When BaCu₃In (#107) is calculated with DFT-r2SCAN, the density ρ is 6.862 g cm⁻³, the mean nearest-neighbour (NN) spacing is 2.701 Å, the cell parameter a is 4.705 Å, the c is 9.681 Å and the average distance between Cu and its 4 nearest neighbours is 2.558 Å.

When InGaAl₁₀N₁₀As₂ (#1) is calculated with DFT-r2SCAN, the density ρ is 4.127 g cm⁻³, the mean nearest-neighbour (NN) spacing is 1.937 Å, the cell parameter a is 6.179 Å, the cell parameter along the b axis is 6.588 Å, the c is 8.605 Å and the average distance between Ga and its 4 nearest neighbours is 2.059 Å.